First-principles data

amorphous HfO2 surface with OH at an areal density of 6.7 nm⁻², surface Hf atom (bonded to 6 O, and to 2 O of the adsorbate; 3.1 Å below the adsorbate-free surface's top heavy atom) beside reacted CF3COOH (split into C2F3O2 (on Hf) and H (on O)), adsorbed at a surface density of 0.84 × 10¹⁴ per cm² | PBEsol ΔSCF on r²SCAN+rVV10 geometries (remark: its lab check passed, but had no case like this; one small patch, and a learned potential made the glass; other products may be lower; less sure for a transition metal in a compound) | XPS chemical shift of Hf 4f7/2 from the substrate component: 0.44 eV